Simulation summary

According to at 0 K, r2SCAN, orthorhombic GaAgSiSe4 [P222_1, #17] has a largest clamped electro-optic coefficient of 4.57 pm/V, a largest product of refractive index cubed and clamped Pockels coefficient of 76.0 pm/V and a clamped (n³r/ε)_max with ε along the field of 8.30 pm/V.
According to at 0 K, r2SCAN, rhombohedral AgCdN3O6 [R3, #146] has a largest clamped electro-optic coefficient of 6.04 pm/V, a largest product of refractive index cubed and clamped Pockels coefficient of 34.9 pm/V and a clamped (n³r/ε)_max with ε along the field of 5.00 pm/V.
At the at 0 K, r2SCAN level, monoclinic Zr2LaKO6 [Cm, #8] shows a largest clamped electro-optic coefficient of 10.59 pm/V, a n³r^S in the optimum orientation of 99.8 pm/V and a maximum ratio of clamped n³r to the dielectric constant in the field direction of 3.69 pm/V.
At the at 0 K, PBEsol level, monoclinic BePbSiO4 [Cc, #9] shows a largest clamped electro-optic coefficient of 9.92 pm/V, a largest product of refractive index cubed and clamped Pockels coefficient of 78.5 pm/V and a maximum ratio of clamped n³r to the dielectric constant in the field direction of 3.35 pm/V.
According to at 0 K, r2SCAN+rVV10, LiMg2AlTe4 [I-4] has a largest clamped electro-optic coefficient of 1.72 pm/V, a n³r^S in the optimum orientation of 20.9 pm/V and a maximum ratio of clamped n³r to the dielectric constant in the field direction of 2.80 pm/V.
At the at 0 K, r2SCAN level, monoclinic Nb3ZnNaO9 [Cc, #9] shows a largest clamped electro-optic coefficient of 67.37 pm/V, a n³r^S in the optimum orientation of 763.1 pm/V and a maximum ratio of clamped n³r to the dielectric constant in the field direction of 10.31 pm/V.
According to at 0 K, r2SCAN, tetragonal TiK2Si4O11 [I4, #79] has a largest clamped electro-optic coefficient of 5.28 pm/V, a n³r^S in the optimum orientation of 23.5 pm/V and a maximum ratio of clamped n³r to the dielectric constant in the field direction of 3.96 pm/V.
According to at 0 K, r2SCAN, orthorhombic ZnBaF4 [Cmc2_1, #36] has a largest clamped electro-optic coefficient of 1.39 pm/V, a n³r^S in the optimum orientation of 5.1 pm/V and a maximum ratio of clamped n³r to the dielectric constant in the field direction of 0.47 pm/V.
At the at 0 K, r2SCAN level, monoclinic LiAsP2O7 [P2_1, #4] shows a largest clamped electro-optic coefficient of 10.36 pm/V, a n³r^S in the optimum orientation of 46.6 pm/V and a maximum ratio of clamped n³r to the dielectric constant in the field direction of 6.69 pm/V.
According to at 0 K, r2SCAN, Cd5(BO3)3Cl [Cm] has a largest clamped electro-optic coefficient of 3.59 pm/V, a maximum ratio of clamped n³r to the dielectric constant in the field direction of 1.87 pm/V and a n³r^S in the optimum orientation of 25.0 pm/V.
At the at 0 K, r2SCAN+rVV10 level, K2AgNbO4 [Amm2] shows a largest clamped electro-optic coefficient of 61.66 pm/V, a largest product of refractive index cubed and clamped Pockels coefficient of 541.0 pm/V and a clamped (n³r/ε)_max with ε along the field of 11.24 pm/V.
According to at 0 K, r2SCAN, monoclinic Si2TeS3 [C2, #5] has a largest clamped electro-optic coefficient of 4.64 pm/V, a n³r^S in the optimum orientation of 62.4 pm/V and a maximum ratio of clamped n³r to the dielectric constant in the field direction of 7.57 pm/V.